aminated (001) facet of monoclinic HfO2 with bridge sites occupied by NH2 at 3.8 groups/nm² and OH at 3.8 groups/nm², reaction [C6H5N]H* + HfCl4 → [C6H5N]HfCl3* + HCl at a full inhibitor layer of aniline (bound by aniline + NH2* → C6H6N* + NH3; 3.8 per nm²), less one molecule per cell,, 1.06 nm² supercell, gas pressure 10 Pa by transition-state theory on HSE06-D3(BJ)//r²SCAN+rVV10 (remark: not checked against measurements; from a constrained structure, not a true saddle; the slab has a lower form; the true top may be higher; with estimated vibrations) -> common logarithm of the net per-site reaction rate in s⁻¹ at 150 °C, competition from other reactions ignored -4.6, common logarithm of the net per-site reaction rate in s⁻¹ at 250 °C, competition from other reactions ignored -1.3, common logarithm of the net per-site reaction rate in s⁻¹ at 350 °C, competition from other reactions ignored 1.1
amorphous MoO3 with 4.1 OH per nm² (a model of molybdenum's native oxide), bis(ethylcyclopentadienyl)ruthenium adsorbed on a full inhibitor layer of pyridine (bound by pyridine → C5H4N* + H*; 2.0 per nm²), 1.46 nm² cell by HSE06-D3(BJ)//r²SCAN+rVV10 (remark: not checked against measurements; a structure isn't fully relaxed; one patch of a glass that a learned potential made) -> ΔE_ads for the molecularly adsorbed state (negative = stable) -0.88 eV